First-principles data

Crystal, Symmetry, System, Method, Remark, Result
TiAlO3, R-3, -, GGA-PBE, -, cell parameter a 4.934 Å; unit-cell edge length c 13.88 Å; calculated density 4.184 g/cm^3; mean nearest-neighbour (NN) spacing 1.903 Å; shortest interatomic contact 1.873 Å
NaLiNb2O6, R3, "Ta substituting for Nb (site 2 of 2), 1 in 8", GGA-PBE, doubtful, substitution energy -0.54 eV
D019 WCo3, -, "(0001) surface, 6.1 Å thick layer", GGA-PBE, -, work function φ 5.06 eV
lithium hexafluorophosphate, "R-3, No. 148", "neutral missing F atom, biaxial ε∥ = +3%, (0001) plane in the ordered lattice's basis, cell size 32 atoms, μi at pure-element values", GGA-PBEsol, doubtful: it includes the strain energy of another functional's geometry, ΔEf 5.12 eV
hafnium carbide, "P63mc, No. 186", "N on the C site (4-fold site), 1/16 substitution", GGA-PBEsol, "doubtful: the moment doesn't fit the electron count, so bands are partly filled on this k-mesh", net spin magnetization integrated over the cell 0.664 Bohr magnetons; maximum atom-resolved spin moment 0.033 Bohr magnetons
Re3S4Cl, P-1, "sheet, 1 layer", MACE-MPA-0+D3(BJ) (machine-learned potential), -, cleavage energy Ecl 0.54 J/m²
L11 NiCu, -, "(10-10) surface, 5.0 Å thick layer", vdW-DF-C09, -, work function φ 4.80 eV
Ba4BiSb, "I4mm, No. 107", "(100) surface, 8.0 Å thick layer", GGA-PBE, -, density of states within about 0.2 eV of the Fermi energy 0.806 states/eV per atom
In2BiTe3, -, "(10-10) film, about 8 Å thick ({211} on the underlying cubic axes), with Y for the outermost In", PW91, -, density of states within about 0.2 eV of the Fermi energy 0.335 states/eV per atom
Pb2CdS2Se, "P3m1, No. 156", "Ga on the Cd site, 1/4 substitution", GGA-PBE, doubtful, substitution energy 0.59 eV
GaB4N5, R3m, "C substituting for N (site 1 of 5), 6.67% C", mBJ, doubtful, net spin magnetization integrated over the cell 1 Bohr magnetons; maximum atom-resolved spin moment 0.355 Bohr magnetons
Mg2SiGeO6, R3, -, GGA-PBE, -, harmonic mean of the directional hole effective masses 2.190 mₑ; G_Hill 104.9 GPa; Young's modulus E in the Hill approximation 262.7 GPa; highest Γ-point phonon frequency of the simulation cell 712.1 1/cm; alloy formation enthalpy from the R-3 parent compounds MgGeO3 and MgSiO3 6.352 meV/atom; Poisson's ratio (Voigt–Reuss–Hill average) 0.252
Pb2SSe, R-3m, "(11-20) surface, 8.5 Å film", DFT-LDA, doubtful: it includes the strain energy of another functional's geometry, surface energy per unit area 0.54 J/m²
orthorhombic platinum silicide, "Pnma, No. 62", "(001) surface, 6.0 Å thick layer", GGA-PBE, -, mean nearest-neighbour (NN) spacing 2.426 Å; vertical distance between the film's topmost and bottommost nuclei 4.915 Å; shortest interatomic contact 2.406 Å
Bi2Sb6SeSTe10, Pm, -, PBE+D3, doubtful: it includes the strain energy of another functional's geometry, alloy formation enthalpy from the Cm parent compounds BiSb3SeTe5 and BiSb3STe5 1.415 meV/atom
NbWS2Se2, Pm, "sheet, 2 layers", PBE+D3(BJ), -, mean nearest-neighbour (NN) spacing 2.459 Å; vertical distance between the top and bottom atoms 9.430 Å; average interlayer spacing 6.100 Å